With DFT-r2SCAN, we obtain for Sc8Sn4TeSe3 (R-3m, No. 166) a bulk modulus of 67 GPa.
Calculations on Ba2GaSe (Cmcm) with PET-MAD-S 1.6 (machine-learned potential) yield a shear modulus (Hill average) of 17.36 GPa, a Young's modulus (Hill average) of 43.85 GPa, a Poisson's ratio (Hill average) of 0.263, a longitudinal speed of sound in a polycrystal of 3.352 km/s, a transverse speed of sound in a polycrystal of 1.902 km/s and an elastic Debye temperature of 189.6 K.
With SevenNet-l3i5+D3(BJ) (machine-learned potential), we obtain for CsCuIrCl6 (P312, No. 149) a formation energy of -0.91 eV per atom.
With DFT-HSE06, we obtain for LuTlSe2 (R-3m) a theoretical smallest direct gap of 2.517 eV.
Calculations on ScCoBC (Pmm2, No. 25) with DFT-r2SCAN yield a density of states within about 0.4 eV of the Fermi level of 0.509 states/eV per atom.
With HSE12s, we obtain for TiNi6Ga (P4/mmm, No. 123) a volume of 11.1 Å³ per atom.
With mBEEF, we obtain for Ca4Ag3Ge (R-3m) a density of states within about 0.2 eV of the Fermi level of 0.424 states/eV per atom.
Calculations on a 2D form of NpSO5 (biaxial in-plane strain ε = +1.2%) with DFT-PBEsol yield a mean distance to the nearest neighbour of 1.637 Å, a height between the outermost atoms of 3.308 Å, a shortest distance from O to its first shell of neighbours of 1.550 Å and a longest distance from O to its first shell of neighbours of 1.750 Å.